{"formula": "a single Al adatom at a B step (with a triangular microfacet), with W in every second site of its edge, of Al(111)", "xc": "RPBE", "remark": "the same calculation in r2SCAN+rVV10 missed its lab check on barriers; the added element's arrangement is assumed", "Ed on the upper terrace (hop mechanism) [eV]": 0.006, "barrier to adatom hopping along the ascending step edge, on the lower terrace side [eV]": 0.900, "downhill hopping barrier across the step, from the upper edge [eV]": 0.075, "step-edge (Ehrlich–Schwoebel) barrier for interlayer hopping, descent saddle minus terrace saddle [eV]": -0.365}
{"formula": "a single Mn adatom at a close-packed step of Ag(100)", "xc": "GGA-PBEsol", "remark": "the same calculation in r2SCAN+rVV10 missed its lab check on barriers", "Ed on the upper terrace (hop mechanism) [eV]": 0.589, "barrier to adatom hopping along the ascending step edge, on the lower terrace side [eV]": 0.404, "downhill hopping barrier across the step, from the upper edge [eV]": 0.814, "step-edge (Ehrlich–Schwoebel) barrier for interlayer hopping, descent saddle minus terrace saddle [eV]": 0.318, "activation energy for step descent via the exchange mechanism, starting at the upper edge [eV]": 0.374, "excess energy of the exchange-descent transition state over the terrace-diffusion transition state [eV]": -0.123}
{"formula": "one Co adatom at the triangular-microfaceted B step of the Zn(0001) surface", "xc": "GGA-PBEsol", "remark": "the same calculation in r2SCAN+rVV10 missed its lab check on barriers; the adatom is metastable, as it's lower once it enters or rearranges the surface; probably depends on the cell's size", "Ed on the upper terrace (hop mechanism) [eV]": 0.395}
{"formula": "single Sn adatom at a densely packed step edge of Mo(110)", "xc": "RPBE", "remark": "the same calculation in r2SCAN+rVV10 missed its lab check on barriers", "Ed on the upper terrace (hop mechanism) [eV]": 0.383, "barrier to adatom hopping along the ascending step edge, on the lower terrace side [eV]": 0.336, "downhill hopping barrier across the step, from the upper edge [eV]": 0.721, "step-edge (Ehrlich–Schwoebel) barrier for interlayer hopping, descent saddle minus terrace saddle [eV]": 0.554, "activation energy for step descent via the exchange mechanism, starting at the upper edge [eV]": 0.978, "excess energy of the exchange-descent transition state over the terrace-diffusion transition state [eV]": 0.810}
{"formula": "one Ni adatom at the triangular-microfaceted B step of the Rh(111) surface", "xc": "r²SCAN+rVV10", "remark": "this method missed its lab check on barriers; the slab's magnetism may be an artefact", "Ed on the upper terrace (hop mechanism) [eV]": 0.181, "barrier to adatom hopping along the ascending step edge, on the lower terrace side [eV]": 0.445, "downhill hopping barrier across the step, from the upper edge [eV]": 0.643, "step-edge (Ehrlich–Schwoebel) barrier for interlayer hopping, descent saddle minus terrace saddle [eV]": 0.490, "activation energy for step descent via the exchange mechanism, starting at the upper edge [eV]": 0.475, "excess energy of the exchange-descent transition state over the terrace-diffusion transition state [eV]": 0.322}
{"formula": "a single Zn adatom at an A step (with a square microfacet) of Au(111)", "xc": "r²SCAN+rVV10", "remark": "this method missed its lab check on barriers", "Ed on the upper terrace (hop mechanism) [eV]": 0.119, "barrier to adatom hopping along the ascending step edge, on the lower terrace side [eV]": 0.539, "downhill hopping barrier across the step, from the upper edge [eV]": 0.162, "step-edge (Ehrlich–Schwoebel) barrier for interlayer hopping, descent saddle minus terrace saddle [eV]": -0.064, "activation energy for step descent via the exchange mechanism, starting at the upper edge [eV]": 0.057, "excess energy of the exchange-descent transition state over the terrace-diffusion transition state [eV]": -0.170}
{"formula": "single adatom of In at a step of type A (square microfacet) on Pt(111)", "xc": "r²SCAN+rVV10", "remark": "this method missed its lab check on barriers; the slab's magnetism may be an artefact", "Ed on the upper terrace (hop mechanism) [eV]": 0.112, "barrier to adatom hopping along the ascending step edge, on the lower terrace side [eV]": 0.407, "downhill hopping barrier across the step, from the upper edge [eV]": 0.188, "step-edge (Ehrlich–Schwoebel) barrier for interlayer hopping, descent saddle minus terrace saddle [eV]": 0.122, "activation energy for step descent via the exchange mechanism, starting at the upper edge [eV]": 0.626, "excess energy of the exchange-descent transition state over the terrace-diffusion transition state [eV]": 0.560}
{"formula": "a single Pt adatom at an A step (with a square microfacet) of Pd(111)", "xc": "RPBE", "remark": "the same calculation in r2SCAN+rVV10 missed its lab check on barriers; the adatom is metastable, as it's lower once it enters or rearranges the surface; the slab's magnetism may be an artefact", "Ed on the upper terrace (hop mechanism) [eV]": 0.130, "barrier to adatom hopping along the ascending step edge, on the lower terrace side [eV]": 0.551, "downhill hopping barrier across the step, from the upper edge [eV]": 0.577, "step-edge (Ehrlich–Schwoebel) barrier for interlayer hopping, descent saddle minus terrace saddle [eV]": 0.394, "activation energy for step descent via the exchange mechanism, starting at the upper edge [eV]": 0.210, "excess energy of the exchange-descent transition state over the terrace-diffusion transition state [eV]": 0.027}
{"formula": "one Mg adatom at the triangular-microfaceted B step of the Ru(0001) surface", "xc": "RPBE", "remark": "the same calculation in r2SCAN+rVV10 missed its lab check on barriers", "Ed on the upper terrace (hop mechanism) [eV]": 0.064, "barrier to adatom hopping along the ascending step edge, on the lower terrace side [eV]": 0.260, "downhill hopping barrier across the step, from the upper edge [eV]": 0.557, "step-edge (Ehrlich–Schwoebel) barrier for interlayer hopping, descent saddle minus terrace saddle [eV]": 0.617}
{"formula": "one Al adatom at the triangular-microfaceted B step of the Re(0001) surface", "xc": "GGA-PBEsol", "remark": "the same calculation in r2SCAN+rVV10 missed its lab check on barriers", "Ed on the upper terrace (hop mechanism) [eV]": 0.214, "barrier to adatom hopping along the ascending step edge, on the lower terrace side [eV]": 0.346, "downhill hopping barrier across the step, from the upper edge [eV]": 0.486, "step-edge (Ehrlich–Schwoebel) barrier for interlayer hopping, descent saddle minus terrace saddle [eV]": 0.414, "activation energy for step descent via the exchange mechanism, starting at the upper edge [eV]": 0.974, "excess energy of the exchange-descent transition state over the terrace-diffusion transition state [eV]": 0.902}
{"formula": "a single Ru adatom at a B step (with a triangular microfacet) of Mg(0001)", "xc": "RPBE", "remark": "the same calculation in r2SCAN+rVV10 missed its lab check on barriers; the adatom is metastable, as it's lower once it enters or rearranges the surface; it may sink or react before it hops; functionals disagree on its spin", "Ed on the upper terrace (hop mechanism) [eV]": 0.135, "barrier to adatom hopping along the ascending step edge, on the lower terrace side [eV]": 0.232, "downhill hopping barrier across the step, from the upper edge [eV]": 0.690, "step-edge (Ehrlich–Schwoebel) barrier for interlayer hopping, descent saddle minus terrace saddle [eV]": 0.555, "activation energy for step descent via the exchange mechanism, starting at the upper edge [eV]": 0.083, "excess energy of the exchange-descent transition state over the terrace-diffusion transition state [eV]": -0.052}
{"formula": "single Sn adatom at a densely packed step edge of Ta(110)", "xc": "RPBE", "remark": "the same calculation in r2SCAN+rVV10 missed its lab check on barriers", "Ed on the upper terrace (hop mechanism) [eV]": 0.210, "barrier to adatom hopping along the ascending step edge, on the lower terrace side [eV]": 0.330, "downhill hopping barrier across the step, from the upper edge [eV]": 0.774, "step-edge (Ehrlich–Schwoebel) barrier for interlayer hopping, descent saddle minus terrace saddle [eV]": 0.488, "activation energy for step descent via the exchange mechanism, starting at the upper edge [eV]": 0.679, "excess energy of the exchange-descent transition state over the terrace-diffusion transition state [eV]": 0.392}